First-principles data

Task: estimate the LDA result for zinc-blende BeO(110) surface (thickness t = 5.4 Å).
Answer: electron affinity 1.82 eV
As measured, BeO (P63mc) has an electron affinity of 1.5 eV.

Q: What does rVV10 give for a two-dimensional crystal of Bi2S4Sb4Te5 in Cm, no. 8 (N = 2 layers) (remark: doubtful)?
A: The electron affinity is 4.89 eV.

Q: What does HSE06@PBE give for a sheet of SnGeSSe in P21/m (1 layer)?
A: The electron affinity is 3.61 eV.

Task: estimate the HSE12 result for FeGeO3 clinopyroxene(001) surface (thickness t = 5.0 Å) (remark: doubtful: this k-mesh is coarse for a metal).
Answer: electron affinity 3.37 eV

Task: estimate the r2SCAN+D3(BJ) result for the (001) surface of Ag2SeO4 in Fddd (9.4 Å film).
Answer: electron affinity 5.33 eV

Q: What does HSE06 give for MgSnSr(001) surface in Pnma, no. 62 (thickness t = 17.5 Å)?
A: The electron affinity is 2.07 eV.

Q: What does HSE06 give for HgTe2Zn(100) surface in Pna21, no. 33 (thickness t = 7.7 Å)?
A: The electron affinity is 3.72 eV.

Q: What does MS-B86bl give for a film, in (100) orientation, of Ge3N4O3Y2 (thickness ≈ 8 Å, indices referred to the ordered cell, As substituted for the outermost N)?
A: The electron affinity is 4.82 eV.

Task: estimate the r²SCAN result for AgCl5Na4(11-20) surface in R-3m, no. 166 (thickness t = 7.9 Å).
Answer: electron affinity 2.17 eV

Task: estimate the r²SCAN result for the (11-20) surface of Na2Li2CaBi2 in R-3m (9.9 Å film).
Answer: electron affinity 2.82 eV

Q: What does HSE06 give for CdNa2S4Sn(100) surface in I-4, no. 82 (thickness t = 12.9 Å)?
A: The electron affinity is 3.66 eV.

Task: estimate the r²SCAN result for a two-dimensional crystal of Se10Sn2TiZr2 in C2/m, no. 12 (N = 2 layers).
Answer: electron affinity 5.50 eV

Task: estimate the EV93 result for AgPSr(11-20) surface in P63/mmc, no. 194 (thickness t = 8.7 Å).
Answer: electron affinity 2.64 eV

Q: What does r2SCAN+D3(BJ) give for the (010) surface of Sr2LuNbO6 in P21/c (11.6 Å film)?
A: The electron affinity is 2.47 eV.

Task: estimate the r2SCAN+rVV10 result for a sheet of FeWO4Cl in P4/nmm (1 layer) (remark: not the ground state).
Answer: electron affinity 6.37 eV

Q: What does rev-vdW-DF2 give for Li2N2Ti(11-20) surface in P-3m1, no. 164 (thickness t = 9.1 Å)?
A: The electron affinity is 2.52 eV.

Q: What does HSEsol give for F6MgZn2(10-10) surface in P-31m, no. 162 (thickness t = 8.8 Å)?
A: The electron affinity is 2.80 eV.

Q: What does r²SCAN give for OSZn2(110) surface in I-42d, no. 122 (thickness t = 8.7 Å)?
A: The electron affinity is 4.03 eV.

Q: What does OFR2 give for the (110) surface of GaAlNAs in Pmn21 (12.6 Å film)?
A: The electron affinity is 5.04 eV.

Q: What does HSE06 give for H4N2Sr(001) surface in I41/amd, no. 141 (thickness t = 10.9 Å)?
A: The electron affinity is 1.36 eV.

Q: What does LDA give for a two-dimensional crystal of I2S2Zr in P-1, no. 2 (N = 3 layers)?
A: The electron affinity is 4.85 eV.

Task: estimate the r²SCAN result for Co4Ge6Sr(001) surface in I-42m, no. 121 (thickness t = 8.5 Å).
Answer: electron affinity 4.25 eV

Q: What does r²SCAN give for the (100) surface of Cs2HfCl4Br2 in C2/m (6.4 Å film)?
A: The electron affinity is 2.09 eV.

Task: estimate the HSE06 result for LaO4Ta(101) surface in I41/a, no. 88 (thickness t = 4.9 Å).
Answer: electron affinity 2.09 eV

Q: What does LDA give for BiCaIO2(110) surface in Cmcm, no. 63 (thickness t = 10.5 Å)?
A: The electron affinity is 2.65 eV.

Q: What does WC give for Ge4S2SeTe(010) surface in P21/m, no. 11 (thickness t = 7.8 Å)?
A: The electron affinity is 4.16 eV.

Task: estimate the r2SCAN+D3(BJ)-ATM+SOC result for AsBiSe(110) surface in Pnma, no. 62 (thickness t = 7.0 Å).
Answer: electron affinity 4.52 eV

Task: estimate the r2SCAN+D3(BJ)-ATM result for Al3As2InSb2(11-20) surface in R3m, no. 160 (thickness t = 6.4 Å).
Answer: electron affinity 4.76 eV

Task: estimate the HSE06 result for the (010) surface of In3Al2As4Sb in Imm2 (6.4 Å film).
Answer: electron affinity 4.60 eV

Task: estimate the r2SCAN+D4 result for the (010) surface of Ba2HgO2Br2 in C2/m (4.2 Å film).
Answer: electron affinity 2.15 eV

Task: estimate the r²SCAN result for MoN3Y(100) surface in Ama2, no. 40 (thickness t = 5.6 Å).
Answer: electron affinity 2.89 eV

Task: estimate the PBEsol result for MgSe2Zn(100) surface in Pmn21, no. 31 (thickness t = 8.2 Å).
Answer: electron affinity 3.68 eV